Calculated properties

[r²SCAN+rVV10] (100)-oriented anatase TiO2/HfO2 superlattice, 2 and 2 cation planes in turn, stress-free, space group Pmna (remark: not checked against measurements; functionals give different space groups): normalised weight w_O at the valence band edge = 0.97, Ti weight at the conduction band minimum (CBM) = 0.84, Hf weight at the conduction band minimum (CBM) = 0.10, O weight at the conduction band minimum (CBM) = 0.07
[r²SCAN+rVV10] perovskite BaZrO3 with 2 Y substituting for Zr and 1 O vacancy per 8 formula units, minimum-energy arrangement among those tried, cell and ions relaxed to zero stress, Pmm2 (remark: not checked against measurements): normalised weight w_O at the valence band edge = 0.91, normalised weight w_Y at the valence band edge = 0.07, Y weight at the conduction band minimum (CBM) = 0.59, O weight at the conduction band minimum (CBM) = 0.22, Ba weight at the conduction band minimum (CBM) = 0.17
[r²SCAN+rVV10] rock-salt MgO with 1 Li for Mg and 1 F for O in 16 formula units, lowest arrangement found, stress-free, space group I4mm (remark: not checked against measurements): normalised weight w_O at the valence band edge = 0.97, Mg weight at the conduction band minimum (CBM) = 0.48, O weight at the conduction band minimum (CBM) = 0.47